First-principles data

r²SCAN+D3(BJ) predicts that rock-salt barium oxide has a volume of 21.0 Å³/atom.
r2SCAN gives Cu₃AsS₄ (space group P-43m) a lattice constant a of 5.259 Å.
PBEsol gives V2MnRu3 (space group P4/mmm) (remark: not the ground state) a calculated band gap of 0.00 eV.
WC gives yttrium nickel phosphide (Y₂NiP) (space group Amm2) (remark: doubtful: it includes the strain energy of another functional's geometry) a formation energy of -1.02 eV/atom.
vdW-DF-cx gives the (110) surface of Ti3Ru2 (space group P4/mmm) (6.5 Å film) a density of states within about 0.2 eV of the Fermi level of 0.944 states/eV per atom.
PBEsol gives a (11-20)-oriented InAl₃BAs₅ surface (space group R3m) (t_film = 3.9 Å) an ionization potential of 5.34 eV.
BEEF-vdW gives a neutral Ge vacancy (site 4 of 7) in SnGe11 (space group R3) (48-atom cell, Sn-rich) (remark: doubtful: it includes the strain energy of another functional's geometry) a formation energy of 1.41 eV.
HSE06 predicts that the (10-10) surface of triiron aluminide (Fe₃Al) (space group P6₃/mmc) (t_film = 8.8 Å) has a work function of 4.39 eV.
r2SCAN gives B2CS (space group I-42d) a formation energy of -0.26 eV/atom.
r²SCAN+D3(BJ) gives W₂SeTe₃ (space group Pm) a volume of 25.3 Å³/atom.
HSE06 predicts that titanium cobalt germanide (Ti₂Co₃Ge) (space group P6₃/mmc) has a density of states within about 0.4 eV of the Fermi level of 0.606 states/eV per atom.
PBEsol gives Mn substituting for Ni in BaNi2Cu3 (space group Cmcm) (1 in 8) a substitution energy of 0.51 eV.